Calculated properties

1. HfZrO4 (Pc), Al on Hf's site next to a vacancy of O, polar orthorhombic phase, Hf and Zr in alternate (001) planes, charge 0, spin 1/2, on the O site with 2 Hf and 2 Zr at a mean 2.19 Å, about C1 symmetry, nucleus: O with 1 Al at 2.01 Å, 2 Zr at 2.19 to 2.46 Å and 1 Hf at 2.21 Å, 2.21 Å from the atom with the most spin: HSE06 principal ¹⁷O hyperfine value (smallest in size) -5.91 MHz, principal ¹⁷O hyperfine value (middle in size) -6.05 MHz, principal ¹⁷O hyperfine value (largest in size) -12.4 MHz, core-polarization part of the isotropic ¹⁷O hyperfine coupling 1.31 MHz
2. amorphous In-Ga oxide (In:Ga = 2:1), 13 O atoms (those within 4 Å of the defect) at an O vacancy (charge +2; the missing O was bonded to 3 In and 1 Ga; nearest metals Ga at 2.1 Å, In at 2.4 Å, In at 2.6 Å, Ga at 3.2 Å and In at 3.3 Å): r²SCAN (remark: not checked against measurements; a learned potential made the glass; without the cell's charged background, about 0.2 eV higher per unit of positive charge) mean initial-state O 1s binding-energy shift (relative to the same atoms without the defect) 0.13 eV
3. 2H-MoSe2 (P63/mmc), interstitial O, in the growth that favours it most, with chemical potentials relative to the elements of -2.11 eV for O: r²SCAN+rVV10 with HSE06 band edges (remark: a lower state may be missing; the defect may not keep this charge in a larger cell; not checked against measurements) formation energy with Fermi level at valence band top (charge +1) 3.04 eV, formation energy with Fermi level at valence band top (charge -2) 5.36 eV
4. SiH4(a) + F(a) → SiH3(a) + HF(a) on Mo3Si(110) (Si-terminated): harmonic transition-state theory on optB88-vdW//rev-vdW-DF2 (remark: the same calculation in rev-vdW-DF2 missed its lab check on barriers) log10 of the forward rate constant in s⁻¹ (200 °C, per site at unit coverages) -4.3, log10 of the forward rate constant in s⁻¹ (300 °C, per site at unit coverages) -1.3, log10 of the forward rate constant in s⁻¹ (400 °C, per site at unit coverages) 0.9, log10 of the backward rate constant in s⁻¹ (300 °C, per site at unit coverages) 8.6
5. gaseous MoCl4Br⁺, singlet, cation of: bromotetrachloromolybdenum: ωB97X-D3(BJ) Hirshfeld charge on the Mo atom 0.75 e, Hirshfeld charge on each Cl atom 0.01 e, Hirshfeld charge on the Br atom 0.20 e
6. gaseous RuHBr2: PBE0-D3(BJ) Ru-H distance (centre to ligand) 1.555 Å, Ru-Br distance (centre to ligand) 2.345 Å, intrinsic atomic orbital charge on the central Ru 0.74 e, Bader charge on the central Ru 0.86 e
7. gas-phase ion-pair formation e⁻ + Rh(C4H6) → Rh⁻ + 1,3-C4H6⁺ + e⁻, ligand: butadiene: r²SCAN-D4//ωB97X-D3(BJ) (remark: not checked against measurements; an atom's spin-orbit lowering may be too small) thermochemical threshold energy at 0 K 9.85 eV
8. D022 HfGa3 (I4/mmm): TASK (remark: not checked against measurements) product ρλ of resistivity and mean free path (constant mean free path, along a) 14.5 ×10⁻¹⁶ Ω m², product ρλ of resistivity and mean free path (constant mean free path, along c) 16.1 ×10⁻¹⁶ Ω m², product ρλ of resistivity and mean free path (constant mean free path, averaged over directions) 15.0 ×10⁻¹⁶ Ω m²
9. cubic C (Fd-3m), substitutional N, N_defect = 1e20 cm^-3, charge state +1, free-carrier scattering omitted: PBEsol (partly with r²SCAN force constants) + T-matrix and Boltzmann transport (remark: the same calculation in r2SCAN missed its lab check on dopants that give free carriers) reduction of the lattice thermal conductivity at 300 K 19 %, added thermal resistivity at 300 K 0.099 m K/kW
10. Si(001)-(2×1):Cl, reaction H(g) + Cl* → HCl(g) (abstraction by a radical) at a surface Ge atom next to Si, surface supercell of 2.36 nm²: r²SCAN+rVV10 (remark: not checked against measurements) adsorption energy before reaction (negative if bound) -0.07 eV, reaction energy (from the separated reactants to the separated products) -0.89 eV, reaction energy (from the separated reactants to the adsorbed products, before desorption) -1.02 eV, desorption energy of the gaseous product 0.13 eV
11. SiBrI3_ads → SiI3_ads + Br_ads on silicon-terminated tetragonal MoSi2(112): harmonic transition-state theory on r²SCAN+rVV10//rev-vdW-DF2 (remark: the same calculation in rev-vdW-DF2 missed its lab check on barriers) log10 of the forward rate constant in s⁻¹ (200 °C) 9.5, log10 of the forward rate constant in s⁻¹ (300 °C) 10.1, log10 of the forward rate constant in s⁻¹ (400 °C) 10.6, log10 of the backward rate constant in s⁻¹ (300 °C, per site at unit coverages) -5.2, log10 of the reaction probability per collision from the gas (300 °C) -0.6
12. transition state of the gas-phase reaction MoOCl4 + Si(OH)2(OSiH3)2 → MoO(OSi(OH)(OSiH3)2)Cl3 + HCl, singlet path; second reactant: a molecular model of a geminal silanol; surface modeled: silica: ωB97X-D3(BJ) H-Cl distance (forming bond) 1.54 Å, H-Cl Mayer bond order (forming bond) 0.54
13. amorphous Si3N4 with 4.3 NH2 and 4.3 NH per nm², reaction N-H* + MoCl5 → N-MoCl4* + HCl, 1.16 nm² cell, gas at 10 Pa: transition-state theory on rev-vdW-DF2//r²SCAN+rVV10 (remark: this method missed its lab check on sticking probabilities; includes a surface proton's move; its edge-sharing tetrahedra may be unusually reactive; one patch of a glass that a learned potential made; the adsorbed by-product has given its proton to another atom; the slab has a lower form) log10 of the net rate per site in s⁻¹, ignoring competing reactions (150 °C) -4.2, log10 of the net rate per site in s⁻¹, ignoring competing reactions (250 °C) -1.0, log10 of the net rate per site in s⁻¹, ignoring competing reactions (350 °C) 1.2, log10 of the net rate per site in s⁻¹, ignoring competing reactions (450 °C) 2.6
14. amorphous InGaZnO4, O vacancy (charge +1; the missing O was bonded to 2 In and 2 Zn; nearest metals In at 2.1 Å, Zn at 2.4 Å, In at 2.4 Å, Zn at 2.8 Å and Zn at 3.8 Å): HSE06 on r²SCAN geometries (remark: not checked against measurements; a learned potential made the glass; it may ionize in a larger cell; this form is never the stable one in HSE06) standard deviation of the whole ESR pattern from In, Ga and H hyperfine splittings 507.7 mT, standard deviation of the whole ESR pattern from In, Ga and H hyperfine splittings (without the nucleus that adds most) 59.4 mT, participation ratio of the spin (as a share of a cell of about 170 atoms) 0.042
15. h-BN (P63/mmc), Ca on B's site, with the pure elements as reservoirs: r²SCAN+rVV10 with HSE06 band edges (remark: not converged with the cell's size; not checked against measurements) formation energy with Fermi level in mid gap 5.32 eV, most stable charge with Fermi level in mid gap -1 e
16. BI3(ads) on Mo(111): detailed balance with unit sticking on optB88-vdW//rev-vdW-DF2 (remark: the same calculation in rev-vdW-DF2 missed its lab check on binding energies) log10 of the desorption rate constant in s⁻¹ (200 °C) -10.0, log10 of the desorption rate constant in s⁻¹ (300 °C) -5.6, log10 of the desorption rate constant in s⁻¹ (400 °C) -2.5
17. adsorbed Au monomer on clean NiSi(010) (Miller indices referred to the Pnma cell with shortest edge b): transition-state theory on rev-vdW-DF2 with r²SCAN+rVV10's prefactor (remark: the same calculation in r2SCAN+rVV10 missed its lab check on barriers; the thin slab distorts; the surface is metastable, as it has a lower form; only a scale, as the barrier is under 3 kT) rate per path of hopping in the easiest direction (400 °C) 1.3e+11 s⁻¹
18. CCCCC* → CCC* + C2* on Rh(211): RPBE//rev-vdW-DF2 (remark: not checked against measurements) reaction energy (each species adsorbed separately) -0.77 eV
19. clean Cu(111), trichloro(cyclopentadienyl)hafnium adsorbed on a full inhibitor layer of acetylacetone (enol) (bound by Hacac → C5H7O2* + ½ H2; 2.7 per nm²), supercell area of 1.48 nm²: r²SCAN+rVV10 (remark: it binds more strongly between the inhibitors; the inhibitors move aside, over an unknown barrier) shortest distance from the molecule's Cl to the surface's Cu 2.36 Å, shortest distance from the molecule's Hf to an inhibitor's O 2.04 Å, height of the precursor's Hf above the undisturbed layer's top heavy atom -0.3 Å, net Bader charge of the adsorbed molecule -0.12 e
20. C2H6(ads) on Ru(10-15): detailed balance with unit sticking on rev-vdW-DF2 (remark: this method missed its lab check on binding energies) log10 of the desorption rate constant in s⁻¹ (200 °C) 9.8, log10 of the desorption rate constant in s⁻¹ (300 °C) 10.6, log10 of the desorption rate constant in s⁻¹ (400 °C) 11.1
21. t-ZrO2:La (P42/nmc) with 6.25% La on the cation sublattice and 1.56% charge-compensating V_O on the O sublattice, polar-phase (001) in-plane lattice, ε_∥ = -2%, this phase in its lowest-energy epitaxial orientation, single quasirandom Zr30La2O63 supercell: LDA (remark: not checked against measurements) shortest edge of the pseudocubic cell 4.941 Å, middle edge of the pseudocubic cell 5.134 Å, longest edge of the pseudocubic cell 5.159 Å
22. Cu2O(100) slab with 5.6 bridge-bonded OH per nm² (native Cu oxide model), reaction CoCp2 → C10H9Co* + H* (by C-H scission; CoCp2 = bis(cyclopentadienyl)cobalt), 1.43 nm² slab cell, gas phase at 10 Pa: transition-state theory on rev-vdW-DF2//r²SCAN+rVV10 (remark: this method missed its lab check on sticking probabilities; a by-product's leaving isn't counted; a higher saddle may lie on the way; the product can fall back, so it assumes a further step that takes 1 s; with estimated vibrations) log10 of the net rate per site in s⁻¹, ignoring competing reactions (150 °C) -8.2, log10 of the net rate per site in s⁻¹, ignoring competing reactions (250 °C) -7.8, log10 of the net rate per site in s⁻¹, ignoring competing reactions (350 °C) -8.7, log10 of the net rate per site in s⁻¹, ignoring competing reactions (450 °C) -9.4
23. the gas-phase protolysis ZrCl4 + H2O2 → Zr(OOH)Cl3 + HCl: transition-state theory with Eckart tunneling on r²SCAN-D4//ωB97X-D3(BJ) (remark: the same calculation in ωB97M-V missed its lab check on rates) log10 of the rate constant in cm³ molecule⁻¹ s⁻¹ (100 °C, high-pressure limit) -12.2, log10 of the rate constant in cm³ molecule⁻¹ s⁻¹ (200 °C, high-pressure limit) -12.6, log10 of the rate constant in cm³ molecule⁻¹ s⁻¹ (300 °C, high-pressure limit) -12.7, log10 of the rate constant in cm³ molecule⁻¹ s⁻¹ (400 °C, high-pressure limit) -12.9
24. nitrogen dangling bond with two N–Si back bonds near the interface between SiO2 and Si3N4, 6.0 Å into the a-Si3N4 from interface 2: HISS (remark: one site in one model; shallow levels aren't counted) stable charge with the Fermi level at the VBM of amorphous Si3N4 1 e, stable charge with the Fermi level at the CBM of amorphous Si3N4 -1 e
25. clean W(110), ordered monolayer of the thiol C11H22S (R-SH → RS* + ½ H2, R = undec-10-enyl), surface density 4.72 molecules per nm², 1 in each cell: optB88-vdW on rev-vdW-DF2 geometries (remark: this kind of calculation missed its lab check; such changes were mostly too negative; noisy by about 0.05 eV) change in work function on coating -1.85 eV
26. gaseous TiHF3, name: trifluorohydridotitanium: ωB97X-D3(BJ) Ti-H distance 1.666 Å, Ti-F distance (center to ligand) 1.745 Å, F-Ti-F angle 113 degrees, F-Ti-H angle 105 degrees
27. polar Pca2₁ phase of ZrO2 with 3.12 cat.% Mg and compensating vacancies on 1.56% of O sites, (001)-oriented film, ε = -1% (biaxial), one Zr31MgO63 special quasirandom structure, monodomain, x1 along the long cell axis, x3 along P referenced to fluorite: PBEsol (remark: not checked against measurements) elastic constant C44 77 GPa, elastic constant C55 81 GPa, elastic constant C66 118 GPa
28. reaction Al(C2H5)3Cl* + TiCpCl2* → Ti(C2H5)CpCl2* + Al(C2H5)2Cl* on Al-terminated γ-TiAl(110): harmonic transition-state theory on RPBE//rev-vdW-DF2 (remark: a lower path, on which other bonds change too, may exist; only an estimate, as no saddle converged; further bonds break past the saddle) log10 of the backward rate constant in s⁻¹ (300 °C, per site at unit coverages) 1.2
29. an isolated pair of neutral Cl and V atoms, lowest electronic state found, relative to the separate atoms: scalar-relativistic Hartree-Fock (remark: not checked against measurements) interaction energy (1.1 Å apart) 50.25 eV, interaction energy (1.2 Å apart) 34.72 eV, interaction energy (1.3 Å apart) 23.06 eV, interaction energy (1.4 Å apart) 15.02 eV, interaction energy (1.5 Å apart) 9.236 eV, interaction energy (1.6 Å apart) 5.008 eV
30. L12 MgAg3 (Pm-3m): r²SCAN with spin–orbit coupling (remark: not checked against measurements) Fermi surface area summed over both spins 35.4 Å⁻², mean Fermi velocity 14.0 ×10⁵ m/s, density of states at the Fermi level 0.278 states/(eV atom)
31. wurtzite GaN (P6_3mc), H-vacancy pair (H(i)–V(Ga)), overall spin moment 1 μB when the defect charge is -1, 0 μB when it is -2: DD-r²SCAN (remark: from an extrapolated curve; such barriers missed their lab check, and real ones can be far lower) classical capture barrier from the configuration-coordinate curves (hole capture at charge -2) 1.15 eV
32. alpha-Al2O3 (R-3c), C on Al's site, charge +2, spin 1/2, about C1 symmetry, nucleus: Al with 5 O at 1.80 to 1.93 Å, 1.88 Å from the atom with the most spin: DD-PBE0 on HSE06 geometries quadrupole coupling eQVzz/h of ²⁷Al 5.58 MHz, net spin on the atom (in its Voronoi cell) -0.004 electrons